LAK gives ZrTiO₄ in R3̄m (at 20 GPa) (remark: doubtful) an average electron effective mass of 1.87 m_0.

Tersoff (force field) gives SiGe in P3m1 a G_VRH of 55.88 GPa, a modulus of elasticity (Hill average) of 137.8 GPa, an elastic modulus C11 of 165.8 GPa, an elastic modulus C12 of 53.21 GPa, an elastic modulus C13 of 40.32 GPa and an elastic modulus C33 of 176.7 GPa.

MACE-MPA-0 (machine-learned potential) gives FeCo in P6̄m2 an elastic modulus C11 of 149.2 GPa, an elastic modulus C12 of 165.0 GPa, an elastic modulus C13 of 74.32 GPa, an elastic modulus C33 of 227.5 GPa and an elastic modulus C44 of 24.97 GPa.

PBE predicts that cryolite-type ScNa₃Cl₆ (-1.6% biaxial strain in the (001) plane) has a length of lattice vector a of 6.676 Å, a lattice constant b of 7.091 Å, a lattice parameter c of 12.26 Å, a density of 2.241 g/cm3, a mean nearest-neighbor separation of 2.587 Å and a minimum first-shell distance around Cl of 2.481 Å.

HSEsol predicts that an isolated sheet of GeO (germanium(II) oxide) has an ionization potential (IP) of 6.30 eV.

PBEsol gives LaHfNO2 in Pmma (remark: doubtful) a hole eff. mass (directional harmonic avg.) of 0.580 m_0.

PBEsol predicts that fluorite-type mercury(II) fluoride has a polycrystalline Poisson's ratio ν (Hill average) of 0.423.

PBEsol predicts that Mn3FePd3Ni in Imm2 (-3% uniaxial strain along [100]) (remark: not the ground state) has a distance from manganese to the furthest atom in its first coordination sphere of 2.735 Å and an average strain perpendicular to the loading direction of 1.066 %.

SCAN gives Ni₂CoGeSi₂ in Pm (remark: doubtful: it includes the strain energy of another functional's geometry) a ΔE_f of -0.35 eV/atom.

PBEsol gives a sheet of NbO2 (-1.6% uniaxial strain along a shortest lattice vector) (remark: doubtful: the cells may differ in a second way, such as a distortion that only some of them made, so their differences needn't come from the stated change) a mean nearest-neighbor separation of 2.019 Å, a minimum first-shell distance around O of 2.019 Å, a distance from oxygen to the furthest atom in its first coordination sphere of 2.087 Å and an in-plane transverse strain of 1.185 %.

PBE gives AlTi₃Ni₄ in Im3̄m a density of electronic states g(E) within roughly 0.2 eV on either side of the Fermi level of 1.196 states/eV per atom.

WC gives V₃HfN₄ in Pm3̄m a ΔE_f of -1.54 eV/atom.